First-principles data

rearranged amorphous Si<sub>3</sub>N<sub>4</sub> with NH<sub>2</sub> and NH groups, one impact of a neutral 35 eV Ar atom, θ<sub>i</sub> = 0°, aim point 0.1 Å off the centre of the largest gap between the top atoms, impact parameters 1.87 Å to H (2.1 Å below the top) and 0.54 Å to N (3.1 Å below the top), T = 0 K, depth zero at the host's topmost atom and positive inward / r2SCAN molecular dynamics (remark: one trajectory, not a mean; a learned potential made the glass) / projectile d<sub>NN</sub> (t = 293.9 fs): 2.59 Å / projectile d<sub>NN</sub> (t = 349.9 fs): 3.48 Å
gaseous Cr(C6H5F)(CO)3 (C6H5F has SMILES Fc1ccccc1), from the solid, SG P21/c, 4 formula units in the primitive cell / rev-vdW-DF2 / magnitude of the molecular dipole: 5.53 D / lowest harmonic frequency: 16 cm⁻¹ / average chromium–carbon bond length: 2.082 Å